Na$_7$Pd$_3$As$_2$ (P$\bar{3}$m1, no. 164)
functional: r2SCAN, from the optical spectrum
intraband plasma energy ħω_p: 3.09 eV

LiNiSb (F-43m)
functional: r2SCAN, from the optical spectrum
intraband plasma energy ħω_p: 6.79 eV